Formula & Space group & Theory & Formation energy per atom [eV/atom] \\
\hline
Al1 S4 W1 & C2/m & HSE06 & -0.70 \\